First-principles data

amorphous HfAl$_{2}$O$_{5}$ network, reaction Al-O + H2 → Al-H + H-O of one molecule with one Al-O bond, unreacted host alone, one representative scissile bond (1.82 Å), target Al centre bound to 5 O, leaving-group O bound to 3 Al at 98° and 132° to the scissile bond
functional: r²SCAN+rVV10
remark: a learned potential made the glass
Bader effective charge of the Al being attacked: 2.52 e
atoms-in-molecules (AIM) net charge of the leaving oxygen: -1.66 e